formula	method	remark	result
melt-quenched amorphous Al15.7Hf13.4Y8.2O62.7	r2SCAN+rVV10	a learned potential made the glass	cv (harmonic, 100 K) 0.150 J/(g K); cv (harmonic, 150 K) 0.233 J/(g K); cv (harmonic, 200 K) 0.302 J/(g K); cv (harmonic, 250 K) 0.355 J/(g K); cv (harmonic, 300 K) 0.396 J/(g K); cv (harmonic, 400 K) 0.448 J/(g K)
amorphous As38Si29Se33	r2SCAN+rVV10	a learned potential made the glass	cv (harmonic, 500 K) 0.382 J/(g K); cv (harmonic, 600 K) 0.387 J/(g K)
melt-quenched amorphous Si19.7La12.2Zr7.5O37N23.7	r2SCAN+rVV10	a learned potential made the glass	cv (harmonic, 500 K) 0.548 J/(g K); cv (harmonic, 600 K) 0.574 J/(g K)
amorphous As30Ge20Sn15Te35	r2SCAN+rVV10	a learned potential made the glass	cv (harmonic, 500 K) 0.247 J/(g K); cv (harmonic, 600 K) 0.248 J/(g K)
amorphous Si68B22Mg10 oxide	r2SCAN+rVV10	a learned potential made the glass; the cells have voids	cv (harmonic, 500 K) 1.02 J/(g K); cv (harmonic, 600 K) 1.09 J/(g K)
melt-quenched amorphous Si25.8Li10.2Na4.9O59.1	r2SCAN+rVV10	a learned potential made the glass	cv (harmonic, 500 K) 1.09 J/(g K); cv (harmonic, 600 K) 1.15 J/(g K)
melt-quenched amorphous germanium-selenium (14 at.% Ge and 86 at.% Se)	r2SCAN+rVV10	a learned potential made the glass	cv (harmonic, 500 K) 0.313 J/(g K); cv (harmonic, 600 K) 0.315 J/(g K)
melt-quenched amorphous Zn19.5Si11.3W6.8O62.4	r2SCAN+rVV10	a learned potential made the glass	cv (harmonic, 500 K) 0.554 J/(g K); cv (harmonic, 600 K) 0.578 J/(g K)
amorphous iron-tungsten-niobium-phosphorus (59 at.% Fe, 11 at.% W, 7 at.% Nb and 23 at.% P)	r²SCAN	a learned potential made the glass	cv (harmonic, 500 K) 0.360 J/(g K); cv (harmonic, 600 K) 0.364 J/(g K)
amorphous iron-yttrium-boron (56 at.% Fe, 20 at.% Y and 24 at.% B)	r²SCAN	a learned potential made the glass	cv (harmonic, 500 K) 0.455 J/(g K); cv (harmonic, 600 K) 0.463 J/(g K)
amorphous In56Sn37Ge7 oxide	r2SCAN+rVV10	a learned potential made the glass	cv (harmonic, 500 K) 0.433 J/(g K); cv (harmonic, 600 K) 0.447 J/(g K)
melt-quenched amorphous SiN0.562 (2.362 g/cm3)	r2SCAN+rVV10	a learned potential made the glass	cv (harmonic, 100 K) 0.226 J/(g K); cv (harmonic, 150 K) 0.393 J/(g K); cv (harmonic, 200 K) 0.531 J/(g K); cv (harmonic, 250 K) 0.640 J/(g K); cv (harmonic, 300 K) 0.725 J/(g K); cv (harmonic, 400 K) 0.842 J/(g K)
amorphous iron-cobalt-yttrium-boron (55 at.% Fe, 20 at.% Co, 5 at.% Y and 20 at.% B)	r²SCAN	a learned potential made the glass	cv (harmonic, 100 K) 0.228 J/(g K); cv (harmonic, 150 K) 0.322 J/(g K); cv (harmonic, 200 K) 0.379 J/(g K); cv (harmonic, 250 K) 0.414 J/(g K); cv (harmonic, 300 K) 0.437 J/(g K); cv (harmonic, 400 K) 0.463 J/(g K)
melt-quenched amorphous Al25.1Si12.4O62.5	r2SCAN+rVV10	a learned potential made the glass	cv (harmonic, 100 K) 0.240 J/(g K); cv (harmonic, 150 K) 0.406 J/(g K); cv (harmonic, 200 K) 0.550 J/(g K); cv (harmonic, 250 K) 0.670 J/(g K); cv (harmonic, 300 K) 0.767 J/(g K); cv (harmonic, 400 K) 0.908 J/(g K)
melt-quenched amorphous phosphorus-selenium-sulfur (5 at.% P, 68 at.% Se and 27 at.% S)	r2SCAN+rVV10	a learned potential made the glass	cv (harmonic, 500 K) 0.379 J/(g K); cv (harmonic, 600 K) 0.382 J/(g K)
amorphous In56Sn24Zn20 oxide	r2SCAN+rVV10	a learned potential made the glass	cv (harmonic, 500 K) 0.439 J/(g K); cv (harmonic, 600 K) 0.451 J/(g K)
melt-quenched amorphous Al45.2O29.1N25.8	r2SCAN+rVV10	a learned potential made the glass	cv (harmonic, 500 K) 1.01 J/(g K); cv (harmonic, 600 K) 1.06 J/(g K)
amorphous As32Se39Te29	r2SCAN+rVV10	a learned potential made the glass	cv (harmonic, 500 K) 0.268 J/(g K); cv (harmonic, 600 K) 0.269 J/(g K)
amorphous cobalt-tantalum-silicon (67 at.% Co, 18 at.% Ta and 15 at.% Si)	r²SCAN	a learned potential made the glass; some cells are partly ordered	cv (harmonic, 100 K) 0.177 J/(g K); cv (harmonic, 150 K) 0.236 J/(g K); cv (harmonic, 200 K) 0.268 J/(g K); cv (harmonic, 250 K) 0.286 J/(g K); cv (harmonic, 300 K) 0.297 J/(g K); cv (harmonic, 400 K) 0.309 J/(g K)
melt-quenched amorphous gallium-germanium-selenium (11 at.% Ga, 40 at.% Ge and 49 at.% Se)	r2SCAN+rVV10	a learned potential made the glass	cv (harmonic, 500 K) 0.325 J/(g K); cv (harmonic, 600 K) 0.327 J/(g K)
melt-quenched amorphous germanium-antimony-tellurium-selenium (19 at.% Ge, 28 at.% Sb, 32 at.% Te and 21 at.% Se)	r2SCAN+rVV10	a learned potential made the glass	cv (harmonic, 100 K) 0.187 J/(g K); cv (harmonic, 150 K) 0.211 J/(g K); cv (harmonic, 200 K) 0.221 J/(g K); cv (harmonic, 250 K) 0.227 J/(g K); cv (harmonic, 300 K) 0.230 J/(g K); cv (harmonic, 400 K) 0.233 J/(g K)
amorphous cobalt-zirconium-boron-phosphorus (56 at.% Co, 12 at.% Zr, 11 at.% B and 21 at.% P)	r²SCAN	a learned potential made the glass	cv (harmonic, 100 K) 0.217 J/(g K); cv (harmonic, 150 K) 0.305 J/(g K); cv (harmonic, 200 K) 0.360 J/(g K); cv (harmonic, 250 K) 0.394 J/(g K); cv (harmonic, 300 K) 0.416 J/(g K); cv (harmonic, 400 K) 0.442 J/(g K)
amorphous In71Ga19Si10 oxide	r2SCAN+rVV10	a learned potential made the glass	cv (harmonic, 500 K) 0.465 J/(g K); cv (harmonic, 600 K) 0.480 J/(g K)
melt-quenched amorphous Si15.6B11Ca6.1Y5.3O61.9	r2SCAN+rVV10	a learned potential made the glass	cv (harmonic, 100 K) 0.270 J/(g K); cv (harmonic, 150 K) 0.407 J/(g K); cv (harmonic, 200 K) 0.518 J/(g K); cv (harmonic, 250 K) 0.609 J/(g K); cv (harmonic, 300 K) 0.684 J/(g K); cv (harmonic, 400 K) 0.797 J/(g K)
melt-quenched amorphous germanium-antimony-tellurium (24 at.% Ge, 13 at.% Sb and 63 at.% Te)	r2SCAN+rVV10	a learned potential made the glass	cv (harmonic, 100 K) 0.179 J/(g K); cv (harmonic, 150 K) 0.199 J/(g K); cv (harmonic, 200 K) 0.207 J/(g K); cv (harmonic, 250 K) 0.212 J/(g K); cv (harmonic, 300 K) 0.214 J/(g K); cv (harmonic, 400 K) 0.216 J/(g K)
amorphous Si51Ca49 oxynitride with 26% N	r2SCAN+rVV10	a learned potential made the glass	cv (harmonic, 500 K) 0.893 J/(g K); cv (harmonic, 600 K) 0.937 J/(g K)
amorphous Si84Al10P6 oxide	r2SCAN+rVV10	a learned potential made the glass; the cells have voids	cv (harmonic, 100 K) 0.259 J/(g K); cv (harmonic, 150 K) 0.410 J/(g K); cv (harmonic, 200 K) 0.537 J/(g K); cv (harmonic, 250 K) 0.644 J/(g K); cv (harmonic, 300 K) 0.735 J/(g K); cv (harmonic, 400 K) 0.875 J/(g K)
melt-quenched amorphous Al20.2Ge14.7Si1.8O63.3	r2SCAN+rVV10	a learned potential made the glass	cv (harmonic, 100 K) 0.211 J/(g K); cv (harmonic, 150 K) 0.344 J/(g K); cv (harmonic, 200 K) 0.456 J/(g K); cv (harmonic, 250 K) 0.548 J/(g K); cv (harmonic, 300 K) 0.620 J/(g K); cv (harmonic, 400 K) 0.721 J/(g K)
amorphous Nb61Si26Zr13 oxide	r2SCAN+rVV10	a learned potential made the glass; the cells have voids	cv (harmonic, 100 K) 0.209 J/(g K); cv (harmonic, 150 K) 0.316 J/(g K); cv (harmonic, 200 K) 0.400 J/(g K); cv (harmonic, 250 K) 0.466 J/(g K); cv (harmonic, 300 K) 0.516 J/(g K); cv (harmonic, 400 K) 0.585 J/(g K)
melt-quenched amorphous (Hf0.83Ti0.09Zr0.08)O2	r2SCAN+rVV10	a learned potential made the glass	cv (harmonic, 500 K) 0.348 J/(g K); cv (harmonic, 600 K) 0.360 J/(g K)
melt-quenched amorphous SiC0.544N0.211 (2.736 g/cm3)	r2SCAN+rVV10	a learned potential made the glass	cv (harmonic, 100 K) 0.188 J/(g K); cv (harmonic, 150 K) 0.357 J/(g K); cv (harmonic, 200 K) 0.509 J/(g K); cv (harmonic, 250 K) 0.634 J/(g K); cv (harmonic, 300 K) 0.735 J/(g K); cv (harmonic, 400 K) 0.874 J/(g K)
melt-quenched amorphous Si13.8B12.3Al11.2O62.8	r2SCAN+rVV10	a learned potential made the glass	cv (harmonic, 500 K) 1.05 J/(g K); cv (harmonic, 600 K) 1.12 J/(g K)